{"compound": "(110)-oriented ordered ScIn₀.₈Ga₀.₂ surface", "space_group": "P4/mmm, no. 123", "system": "9.0 Å film", "method": "r2SCAN+SOC", "D(E) averaged from about 0.2 eV below to about 0.2 eV above EF [states/eV per atom]": 0.774}
{"compound": "(101)-oriented MgTi surface", "space_group": "P4/nmm, no. 129", "system": "8.2 Å film", "method": "r2SCAN+rVV10", "D(E) averaged from about 0.2 eV below to about 0.2 eV above EF [states/eV per atom]": 0.874}
{"compound": "MgAg2Cu", "space_group": "I-4m2", "system": "(100) surface, 3.9 Å film", "method": "r2SCAN", "D(E) averaged from about 0.2 eV below to about 0.2 eV above EF [states/eV per atom]": 0.373}
{"compound": "Zr5Ru4Ni", "space_group": "P4/mmm", "system": "(101) surface, 9.5 Å film", "method": "LDA", "remark": "doubtful", "D(E) averaged from about 0.2 eV below to about 0.2 eV above EF [states/eV per atom]": 0.819}
{"compound": "Zr₂PtGe", "space_group": "P2₁/m, no. 11", "method": "HISS", "D(E) averaged from about 0.2 eV below to about 0.2 eV above EF [states/eV per atom]": 0.490}
{"compound": "SrPt₂ZnGe", "space_group": "I-4m2, no. 119", "method": "PBEsol", "D(E) averaged from about 0.2 eV below to about 0.2 eV above EF [states/eV per atom]": 0.532, "G_VRH [GPa]": 17.93, "Young's modulus E in the Hill approximation [GPa]": 50.92, "C11 [GPa]": 132.7, "C12 [GPa]": 76.08, "C13 [GPa]": 105.9}
{"compound": "CaLaPdAu", "system": "film with its surfaces parallel to the (110) planes, about 10 Å thick", "method": "r2SCAN", "D(E) averaged from about 0.2 eV below to about 0.2 eV above EF [states/eV per atom]": 0.774}
{"compound": "Fe2PtNi", "space_group": "I4/mmm", "system": "(100) surface, 7.3 Å film", "method": "HSE06", "D(E) averaged from about 0.2 eV below to about 0.2 eV above EF [states/eV per atom]": 0.315, "electron spin polarization in an energy window around EF [%]": -36.36, "maximum spin magnetic moment on a single atom [Bohr magnetons]": 3.474}
{"compound": "(010)-oriented YIr₂B₂ surface", "space_group": "Fddd, no. 70", "system": "9.2 Å film", "method": "LDA", "D(E) averaged from about 0.2 eV below to about 0.2 eV above EF [states/eV per atom]": 0.439}
{"compound": "Y4ZnGa3", "space_group": "Imm2", "system": "(100) surface, 6.0 Å film", "method": "r2SCAN+rVV10", "D(E) averaged from about 0.2 eV below to about 0.2 eV above EF [states/eV per atom]": 1.004}
{"compound": "TiNbSi", "space_group": "P-62m, no. 189", "method": "mBEEF", "D(E) averaged from about 0.2 eV below to about 0.2 eV above EF [states/eV per atom]": 0.747}
{"compound": "Ti5Ru6As", "space_group": "Immm", "system": "(001) surface, 6.4 Å film", "method": "r2SCAN+D3(BJ)", "D(E) averaged from about 0.2 eV below to about 0.2 eV above EF [states/eV per atom]": 0.721}
{"compound": "SrPd₄Bi₂", "system": "film with its surfaces parallel to the (001) planes, about 11 Å thick (on the ordered crystal's own axes)", "method": "r2SCAN", "D(E) averaged from about 0.2 eV below to about 0.2 eV above EF [states/eV per atom]": 0.615}
{"compound": "RhPt₃", "space_group": "Pm-3m, no. 221", "method": "PBEsol", "D(E) averaged from about 0.2 eV below to about 0.2 eV above EF [states/eV per atom]": 1.765, "average band velocity magnitude at EF [10⁵ m/s]": 3.561}
{"compound": "SnAsSe₃", "space_group": "P6₃mc, no. 186", "system": "freestanding sheet, 2 layers", "method": "HSE06+D3(BJ)", "D(E) averaged from about 0.2 eV below to about 0.2 eV above EF [states/eV per atom]": 0.423}
{"compound": "Mg3Pd4Al2", "space_group": "P-3m1", "system": "(10-10) surface, 11.3 Å film", "method": "HSE06", "D(E) averaged from about 0.2 eV below to about 0.2 eV above EF [states/eV per atom]": 0.285}
{"compound": "(0001)-oriented Mg₄Cu₂Zn surface", "space_group": "R-3m, no. 166", "system": "14.1 Å film", "method": "N12", "D(E) averaged from about 0.2 eV below to about 0.2 eV above EF [states/eV per atom]": 0.355}
{"compound": "Pd5Se", "space_group": "C2/m", "system": "(010) surface, 6.5 Å film", "method": "r2SCAN+D3(BJ)", "D(E) averaged from about 0.2 eV below to about 0.2 eV above EF [states/eV per atom]": 0.796}
{"compound": "TiCoGa₂", "system": "film with its surfaces parallel to the (001) planes, about 9 Å thick (on the ordered crystal's own axes), with Si for the outermost Ga", "method": "LDA", "D(E) averaged from about 0.2 eV below to about 0.2 eV above EF [states/eV per atom]": 0.762}
{"compound": "RuGeSi", "space_group": "P4/nmm, no. 129", "method": "BLYP", "D(E) averaged from about 0.2 eV below to about 0.2 eV above EF [states/eV per atom]": 0.304, "G_VRH [GPa]": 61.90, "Young's modulus E in the Hill approximation [GPa]": 156.7, "C11 [GPa]": 181.1, "C12 [GPa]": 94.61, "C13 [GPa]": 50.67}
{"compound": "(100)-oriented SrMnSi surface", "space_group": "P4/nmm, no. 129", "system": "5.9 Å film", "method": "r2SCAN", "D(E) averaged from about 0.2 eV below to about 0.2 eV above EF [states/eV per atom]": 0.588, "electron spin polarization in an energy window around EF [%]": -3.63, "maximum spin magnetic moment on a single atom [Bohr magnetons]": 2.843}
{"compound": "BaCa₃Pd", "system": "film with its surfaces parallel to the (10-10) planes, about 14 Å thick (on the ordered crystal's own axes), with Sr for the outermost Ba", "method": "HISS", "D(E) averaged from about 0.2 eV below to about 0.2 eV above EF [states/eV per atom]": 0.641}
{"compound": "(110)-oriented La₂IrPd surface", "space_group": "Fm-3m, no. 225", "system": "7.6 Å film", "method": "r2SCAN+SOC", "remark": "doubtful", "D(E) averaged from about 0.2 eV below to about 0.2 eV above EF [states/eV per atom]": 0.591}
{"compound": "RhPt₅", "system": "film with its surfaces parallel to the (100) planes, about 10 Å thick", "method": "LDA", "D(E) averaged from about 0.2 eV below to about 0.2 eV above EF [states/eV per atom]": 1.817}